DFT results

Compound & Symmetry & Case & Method & Unit-cell edge length a [Å] & c [Å] & Mean dopant–neighbour distance over the 4 closest atoms [Å] & Relative change in volume per atom [%] \\
\hline
HgZn₅S₅Se & P3m1, #156 & Te(S) (site 5 of 5), 1 out of 20 & r2SCAN & 3.911 & 19.42 & 2.564 & 1.717 \\